DFT results

Calculations on the point defect Oᵢ in V₂N (divanadium nitride) (P-31m) (alternative low-energy O site with 6 V + 1 N neighbours, host N atoms pushed off their lattice sites, 1.89 Å from the closest ideal V site) with PBEsol on rescaled r²SCAN geometries (remark: not checked against measurements) yield a ΔE without ZPE vs. the lowest-energy r2SCAN site (O next to 6 V and 2 N) of -0.02 eV. With RPBE, we obtain for a single Au adatom on Al(111) under 3% of biaxial tension (remark: the same calculation in r2SCAN+rVV10 missed its lab check on metal adatoms) a ΔE_ads from the free atom (negative = exothermic) of -3.007 eV. With r²SCAN on HSE06 geometries, we obtain for Au on C's site in C (Fd-3m) (charge -2, spin 1/2, about Cs symmetry, nucleus: C with 4 C at 1.52 to 1.55 Å, 5.35 Å from the atom with the most spin, mean of 2 alike) (remark: in a test radical the isotropic part was over 25% off the all-electron value) an isotropic HFCC for ¹³C of 28.2 MHz and a dipolar ¹³C hyperfine coupling constant T (A∥ = a_iso + 2T) of 1.96 MHz. With transition-state theory with Eckart tunneling on ωB97M-V//ωB97X-D3(BJ), we obtain for the gas-phase ligand exchange ReF6 + SiH2I2 → ReF5I + SiH2FI (remark: not checked against measurements; strong spin-orbit coupling is left out) a log10(k∞/cm³ molecule⁻¹ s⁻¹) at 100 °C of -29.8, a log10(k∞/cm³ molecule⁻¹ s⁻¹) at 200 °C of -26.7, a log10(k∞/cm³ molecule⁻¹ s⁻¹) at 300 °C of -24.7 and a log10(k∞/cm³ molecule⁻¹ s⁻¹) at 400 °C of -23.3. Calculations on [Cd(C₂O₄)₂(H₂O)₂]2- (solvent: water) (distorted octahedral, singlet, ligand bound by 4 carboxyl O; ligand, in any protonation state: oxalate) with B3LYP-D4/C-PCM with no outer waters yield a shortest distance from Cd to a coordinated carboxyl O atom of 2.277 Å, a longest bond distance between Cd and a carboxyl O of the ligand of 2.297 Å and a d(Cd–OH2) of 2.403 Å. With DFT (PBEsol), we obtain for C diffusing interstitially in zircon-type ZrSiO₄ (path: the lowest for long-range travel along one line, charge -2) (remark: a rival form or path lies close; not checked against measurements) an activation volume for migration (positive when the barrier increases with pressure) of -8.7 Å^3, a strain derivative of the migration barrier for biaxial strain in the (001) plane (tensile positive) of 260 meV/%, a minimum strain derivative of the migration barrier over orientations, uniaxial stress along [100] (tensile strain positive) of 61 meV/% and a max. dE_m/dε over orientations (uniaxial stress ∥ [100], tensile ε > 0) of 185 meV/%. With HSE06 hybrid DFT, we obtain for F on O's site next to F on O's site in α-quartz GeO2 (P3121) (charge -1, spin 1/2, about C1 symmetry, nucleus: O with 2 Ge at 1.72 to 1.82 Å, 1.82 Å from the atom with the most spin, the lower in isotropic coupling's size of 2 such) (remark: this charge is never the stable one) a principal component of A(¹⁷O) with the smallest absolute value of -75.6 MHz, an oxygen-17 hyperfine interaction tensor eigenvalue with the middle absolute value of -75.7 MHz, a largest-magnitude principal value of the ¹⁷O hyperfine tensor of -102 MHz and a core spin-polarisation contribution to A_iso(¹⁷O) of 5.50 MHz. Calculations on the bond-breaking step CH₃N(CH)CH₃* → N(CH₃)₂* + CH* on the Al/Cu-terminated (101) slab of θ-CuAl₂ with optB88-vdW//rev-vdW-DF2 (remark: the same calculation in rev-vdW-DF2 missed its lab check) yield a barrier height from the adsorbed reactant to the transition state of 0.85 eV. With r2SCAN meta-GGA, we obtain for vanadium at an interstitial site in Ta₄N₅ (I4/m) a partial charge on vanadium from Bader analysis of 1.45 e, a μ(V) of 1.73 Bohr magnetons, a trace of the relaxation volume tensor of 4.1 Å^3 and a shortest vanadium-nitrogen distance of 2.16 Å. Calculations on the point defect Feᵢ in rhombohedral BTO (R3m) (μi = μi(pure element) for every species) with rev-vdW-DF2 with HSE06 band edges (remark: a lower state may be missing; not checked against measurements) yield a defect formation enthalpy with the Fermi energy at midgap of 1.81 eV and a ground-state defect charge for EF − EV = Eg/2 of 3 e. Calculations on the gas-phase oxidative addition of SiH₂Cl₂ to Ir(acac) to give Ir(SiH₂Cl)(acac)Cl (acac: acetylacetonate) with ωB97X-D3(BJ) (remark: a species has a lower, rearranged form; an atom bridges the metal and another atom in the product) yield a Mayer bond order between the newly bonded Ir and Cl atoms in the product of 0.82. With r2SCAN meta-GGA, we obtain for a Zn atom (bonded to 5 O at 2.00 to 2.17 Å) in amorphous mixed oxide of indium, gallium and zinc in the atomic proportions 2:1:3 (melt-quench model no. 6, without defects) (remark: such values missed their lab check; a learned potential made the glass) a ⁶⁷Zn NQCC (C_Q) of 11.4 MHz and an electric-field-gradient (EFG) asymmetry η of 0.35.